Simulation summary

We ran PBEsol on ZrTa₂C₃ (P3̄m1, No. 164) and found that its density is 11.81 g/cm³, its energy above competing phases is 1 meV/atom and its states at Fermi level is 0.28 per eV per atom.